When SrCaCdAs2 in Cmc21, #36 is calculated with r2SCAN+rVV10, the CBM effective mass is 0.18 m_0.
When MgAs4 in P21/c, #14 is calculated with r2SCAN meta-GGA, the CBM effective mass is 0.36 m_0.